[DFT (r2SCAN)] Ga2NiTb (space group Cmcm): maximum ρλ over the transport axes = 25.5 ×10⁻¹⁶ Ω m²
[DFT (r2SCAN)] Ta2SnB (space group P63/mmc): maximum ρλ over the transport axes = 22.8 ×10⁻¹⁶ Ω m²
[DFT (r2SCAN)] VFe4Rh (space group Cmmm): maximum ρλ over the transport axes = 11.9 ×10⁻¹⁶ Ω m², spin polarization of the current = 15 %
[DFT (r2SCAN)] Ga3CuGd (space group I4mm): maximum ρλ over the transport axes = 29.7 ×10⁻¹⁶ Ω m²